Simulation summary

formula  symmetry  method  atomic volume [Å³/atom]
NiMoP$_2$  #164  DFT-PBEsol  13.1